DFT results

formula	case	theory	remark	result
amorphous SiO2 with 4.1 OH/nm²	band of the antisymmetric C-H stretch of CH2 bonded to two C (mixed with the antisymmetric C-H stretch of CH2 bonded to C and Si; one mode per cell) at the reacting site after the step O-H* + Si(nPr)Cl3 → O-Si(nPr)Cl2* + HCl, 1.5 nm² surface cell	GGA-PBEsol	one small patch, and a learned potential made the glass; the product may have lower forms	mean bond distance of the stretching bonds 1.106 Å
bare Si(001)-2×1	band of the symmetric Ge-H stretch of GeH3 bonded to Ge (one mode per cell) at the reacting site after the step GeH4(g) → GeH3* + H* (at neighbouring atoms of two dimers in one row (bare Si and bare Ge)), 2.4 nm² surface cell	r²SCAN+rVV10	the product may have lower forms	mean bond distance of the stretching bonds 1.527 Å; Cartesian interatomic force constant along the bond 16.0 eV/Å²